Formula & Space group & Case & Theory & Result \\
\hline
Zr2TaS5Te & Cm & +0.5% (001) biaxial strain & r2SCAN+D3(BJ) & D(E) averaged from about 0.2 eV below to about 0.2 eV above EF 0.384 states/eV per atom; strain energy Es 0.510 meV per atom; mean in-plane stress σ∥ (positive = tensile) 0.718 GPa \\
Mn2MoS4Se2 & P3m1 & - & vdW-DF-cx & D(E) averaged from about 0.2 eV below to about 0.2 eV above EF 0.409 states/eV per atom; spin polarization near the Fermi level 75.66 %; maximum local spin moment 1.210 μ_B \\